## baddeleyite (zirconia), Si-Ca pair (Si_Zr–Ca_Zr), charge -2, atom: Ca with 7 O at 2.20 to 2.43 Å, part of the defect
r²SCAN ΔSCF results
remark: such values missed their lab check, which had only other elements
Ca 2p core-level binding energy shift relative to substitutional Ca on the Zr site in charge state -2: 0.49 eV
initial-state Ca 2p binding-energy shift with respect to the Ca_Zr defect with charge -2: 0.48 eV
Ca 2p XPS shift due to final-state effects (referenced to calcium substituting for zirconium in the -2 charge state): 0.01 eV